Cl diffusion along the Σ19 (116)[1-10] symmetric tilt grain boundary in bcc Mo by DFT-r2SCAN (remark: this method missed its lab check) → Cl interstitial/interstitialcy migration energy, [1-10] direction 1.26 eV, Cl interstitial/interstitialcy migration energy, [33-1] direction 3.27 eV